formula  symmetry  system  functional  remark  result  measured
Ca2Y3ScO8  Cm  -  DFT (r2SCAN)  -  theoretical density 4.544 g/cm³; average nearest-neighbor distance 2.205 angstrom; a 10.82 angstrom; lattice parameter b 3.258 angstrom; lattice parameter c 10.78 angstrom; β (conventional cell) 90.75 °  -
Ta₃ZrMg₅  C2/m, no. 12  C2/m configuration, 50% heteroatomic pairs  DFT-PBEsol  -  volume per atom 20.2 Å³/atom  -
Zn₆NbHf  P4/mmm, no. 123  -  DFT (r2SCAN)  -  E_f -0.20 eV per atom  -
Ru3Ge  Fm-3m  -  DFT-PBEsol  -  E_f 0.19 eV per atom  -
RhTaBaO₆  P312, no. 149  -  SCAN0  -  max. atomic spin moment ms 1.256 Bohr magnetons  -
Sc3Ga2Al2N7  R3m  -  r2SCAN+SOC  doubtful: it includes the strain energy of another functional's geometry  E_f -1.34 eV per atom  -
Mo₃ZrSe₆Te₂  P3m1, no. 156  -  r2SCAN+rVV10  -  E_f -0.62 eV per atom  -
PtMg₂Sr  Cmcm, no. 63  -  LAK  doubtful: the k-mesh, or the interpolation on it, may be too coarse  density of states within about 0.2 eV of the Fermi energy 0.558 states/eV per atom  -
PdPt₄MgSb  P4/mmm, no. 123  -  DFT (r2SCAN)  -  density of states within about 0.2 eV of the Fermi energy 0.350 states/eV per atom  -
HfNiGa  P-62m  +3% uniaxial strain along [0001]  DFT (r2SCAN)  -  mean strain normal to the load axis -1.180 %  -
LaMnSbO6  P312  -  HSE06+BSE  doubtful  binding energy of the first direct exciton 1.769 eV  -
Be₂Si₂BiAs₃  C2, no. 5  -  hybrid DFT (HSE06)  -  theoretical direct band gap 1.263 eV; median optical transition energy 4.840 eV  -
SrP₆  Pm3̄m, no. 221  -  PET-OMat-S (machine-learned potential)  -  lowest ω_opt(Γ) (< 0 if imaginary) -127.8 cm⁻¹  -
TiPo  P63/mmc  -  DFT-PBEsol  doubtful: the average over energy may be far from the value at the Fermi level itself, and can even change the other way  density of states within about 0.2 eV of the Fermi energy 0.860 states/eV per atom  -
W₅Al  C2/m, no. 12  -  vdW-DF3-opt2  -  volume per atom 15.7 Å³/atom  -
ZnPt₃Sb₂  Cmcm, no. 63  using the Pt₃BiSb₂ cell parameters  DFT (r2SCAN)  -  average nearest-neighbor distance 2.736 angstrom; ⟨d⟩ from the Zn site to its 6 NNs 2.829 angstrom  -
PtTiGeSi  P4mm  -  MACE-MPA-0 (machine-learned potential)  -  volume per atom 15.3 Å³/atom  -
Co₂IrNb  Amm2, no. 38  -  SOGGA  -  density of states within about 0.2 eV of the Fermi energy 0.832 states/eV per atom  -
CuCNS  P6₃mc, no. 186  [0001]–[112̄0] shear strain: +1.12%  DFT-PBEsol  -  average electron effective mass 0.77 m_e  -
ordered AuAl₀.₅Ga₀.₅Se₂  I4̄, no. 82  -  DFT (r2SCAN)  doubtful: the gap is so narrow that the bands may be crossed or inverted  theoretical E_gap 0.13 eV  -
C₂H₆Cl₅TaTe  Cmc2₁, no. 36  at 4 GPa  HSE06+D3(BJ)  -  theoretical direct band gap 2.497 eV; hole effective mass (harmonic mean over directions) 1.193 m_e  -
BaNbSb2  R-3m  -  DFT-PBEsol  -  C13 53.18 GPa; C33 105.2 GPa; C44 53.44 GPa; polycrystalline Poisson's ratio ν (Hill average) 0.297; polycrystalline longitudinal elastic wave velocity vl 3.828 km/s; polycrystalline shear wave velocity 2.057 km/s  -
CaPt2Al  P4/mmm  -  DFT (r2SCAN)  -  E_f -0.98 eV per atom  -
NiSr₂O₃F  P4/nmm, no. 129  -  PBEsol+DMFT  -  maximum long-time d-shell magnetic moment in the paramagnetic phase 0.935 Bohr magnetons; largest unscreened (instantaneous) d-shell local moment 1.426 Bohr magnetons; m*/m_band 3.111  -
SbBSe  R-3m  +4.5% biaxial strain in the (0001) plane, other dimensions held  r2SCAN+rVV10  -  density of states within about 0.2 eV of the Fermi energy 0.141 states/eV per atom; strain-induced change in total energy 39.91 meV atom⁻¹; average in-plane stress (σxx + σyy)/2 (tensile > 0) 6.703 GPa  -
BiAs₇S₁₂  Pm, no. 6  -  rVV10  -  average electron effective mass 0.36 m_e  -
AlIr₆Zr  P4/mmm, no. 123  -1% [001] uniaxial strain  DFT (r2SCAN)  -  mean strain normal to the load axis 0.383 %  -
SnMnLi₂Se₄  I4̄, no. 82  under biaxial strain of +3% in the (110) plane  hybrid DFT (HSE06)  -  max. atomic spin moment ms 4.480 Bohr magnetons  -
PbCd2HgSe4  Ama2  -  PET-OMat-S (machine-learned potential)  -  bulk modulus B0 39 GPa  -
ordered In₀.₃₇₅Ga₀.₆₂₅P₀.₈₇₅Sb₀.₁₂₅  Pm, no. 6  -  mBEEF  -  reflectance (589 nm) 33.01 %; RI at 589 nm 3.678; Im(ñ) at 589 nm 0.281; RI at 193 nm 1.394; Im(ñ) at 193 nm 2.550  -
NbTaPtTe₆  Cm, no. 8  under biaxial strain of +1.5% in the (001) plane  hybrid DFT (HSE06)  -  density of states within about 0.2 eV of the Fermi energy 0.195 states/eV per atom  -
Kr  Fm3̄m, no. 225  at 4 GPa  CHGNet 0.3.0+D3(BJ) (machine-learned potential)  -  bulk modulus B0 16 GPa  Kr (solid, Fm-3m) at ambient pressure: bulk modulus 3.45 GPa (0 K, zero-temperature value)